First-principles data

At the r2SCAN level, Σ3 (111)[11̄0] symmetric tilt grain boundary of CsCl-structured RuAl with N in interstitial sites (solute concentration per unit boundary area: 3.24 nm⁻²) (remark: the solute's site lies off the boundary plane) shows a shortest N-Al contact of 1.84 Å, a shortest N-Ru contact of 2.02 Å, a q_Bader(N solute) of -1.77 e and a Δδ_n (normal expansion, relative to clean GB) of 0.20 Å.